Q: What does rVV10 give for Sb2BiPTe2Se4 in Cm (remark: doubtful: the cell and its end members may not have kept one structure)?
A: The mixing energy relative to SbBiTeSe2 and SbPTeSe2 in the Cm structure is -7.348 meV per atom.